formula & symmetry & system & theory & computed energy band gap [eV] \\
\hline
AgLuS₂ & I4₁/amd, no. 141 & +1.6% (100) biaxial strain & HSE06@PBE & 2.04 \\